First-principles data

r²SCAN run on a-InGaZnO₄ with interstitial Cl, charge -1, as a chloride ion, with Cl bonded to In at 2.50 Å, Ga at 2.58 Å, Ga at 2.68 Å (remark: a learned potential made the glass) finished: maximum harmonic wavenumber ν̃_max of the defect atoms, host held fixed = 277 1/cm, atoms-in-molecules (AIM) charge on that chlorine atom = -0.66 e